Computed values

At the rVV10 level, the Ba_Sr defect (8-fold site) in SrHfO3 (strontium hafnium oxide) in Cmcm (1/8 substitution) (remark: doubtful: it includes the strain energy of another functional's geometry) shows a substitution energy of 0.1 eV.
According to r²SCAN+rVV10, the Sb_Se defect (site 4 of 4) in TiSnPt2Se8 in P-1 (1/16 substitution) has a lattice constant a of 3.702 Å, a lattice constant b of 6.599 Å, a lattice constant c of 11.77 Å, a mean distance from the doped site to its 3 nearest neighbours of 2.920 Å and a change in volume per atom of 0.512 %.
According to MS-PBEl, the (010) surface of Y2Ni3B6 in Cmmm (4.3 Å film) has a work function of 2.8 eV.
According to WC, ordered CoAl0.5Ga1.5 in Pn-3m (remark: doubtful: it includes the strain energy of another functional's geometry) has a formation energy of -0.2 eV per atom.
At the HSE06 hybrid DFT level, Ge substituting for As in Sc4AsSb3 in Cmmm (1 in 4) (remark: doubtful: it includes the strain energy of another functional's geometry) shows a substitution energy of 1.7 eV.
According to r2SCAN meta-GGA, the neutral V_Te defect (site 1 of 2) in a sheet of Ta2Te2Se (simulation box of 30 atoms) has a work function of 4.8 eV.
According to r2SCAN meta-GGA, V8AlGe2(001) in C2/m (11.2 Å thick film) (remark: doubtful: the cells may be in different spin or electronic states, so their differences needn't come from the stated change) has a mean distance to the nearest neighbour of 2.497 Å, a distance between the film's outermost nuclei of 10.72 Å and a shortest distance between two atoms of 2.457 Å.
At the DFT (PBEsol) level, the Mn_Al defect (site 1 of 2) in D022 titanium trialuminide (1/27 substitution) shows a density of states within about 0.4 eV of the Fermi level of 0.540 states/eV per atom, a spin polarisation near the Fermi level of 7.05 %, a net spin moment of the cell of 2.905 μB and a largest spin moment on one atom of 2.961 μB.
At the rVV10 level, a 2D sheet of CoPt3Se8 in R-3m (2-layer stack) shows a density of states within about 0.2 eV of the Fermi level of 0.568 states/eV per atom.
According to rVV10, a 2D sheet of NiO2 (nickel(IV) oxide) in R-3m (2-layer stack) has an ionization energy of 8.2 eV.
At the r2SCAN meta-GGA level, NaInSe2(11-20) in R-3m (9.9 Å thick film) shows a surface energy of 0.5 J/m².
According to r2SCAN meta-GGA, the neutral H_i defect in Pd9Cu2Zn in P4/mmm (simulation box of 48 atoms) has a largest shift of a host atom of 0.026 Å.